crystal, space group, system, theory, remark, result
Co diffusion along the coincidence interface of Cu(111) with Ta-terminated trigonal Ta2N(0001), -, "surface cell ratio 13:9, misorientation 13.9°, ε1 = -1.2% and ε2 = -1.2% in Ta2N", RPBE, the same calculation in r2SCAN missed its lab check; an idealized interface, "activation energy for diffusion along [-101] (including any defect formation energy) 1.47 eV; activation energy for diffusion along [1-21] (including any defect formation energy) 1.47 eV; change in diffusion activation energy from bulk to boundary (direction of lowest activation energy) -0.37 eV; segregation-corrected activation energy difference, Qgb + E_seg − Q_bulk (easiest direction) -0.89 eV"
reaction Ni(EtCp)2(g) + 37/2 O2(g) → Ni(s) + 14 CO2(g) + 9 H2O(g), -, -, optB88-vdW//rev-vdW-DF2, "this method missed its lab check, putting depositions too far uphill", "ΔEel for the reaction -77.09 eV; reaction free energy ΔG(T = 200 °C, pi = 1 bar for each gas) -78.50 eV; reaction free energy ΔG(T = 300 °C, pi = 1 bar for each gas) -78.89 eV; reaction free energy ΔG(T = 400 °C, pi = 1 bar for each gas) -79.28 eV"
Q³ α-cristobalite SiO2(101) surface (4.9 SiOH nm⁻²), -, "band of the bend of OH bonded to Hf and Si (one mode per cell) at the reacting site after the step O-HfBr3* + H2S → O-HfBr2(SH)* + HBr (earlier: HfBr4 binds at O-H and loses Br as HBr), lateral cell size 1.6 nm²", HSE06-D3(BJ), not checked against measurements; the product may have lower forms, surface-normal component of the infrared intensity per cell 180 km/mol
TaN, "P-62m, hexagonal", interstitial Al (Al_i) diffusion, DFT-r2SCAN, -, q_Bader(Al) at the transition state 1.88 e; magnetic moment of Al at the transition state 0.01 μB; relaxation volume ΔV_rel at the transition state 14.2 Å^3; nearest aluminum-nitrogen distance at the transition state 1.94 Å; nearest aluminum-tantalum distance at the transition state 2.26 Å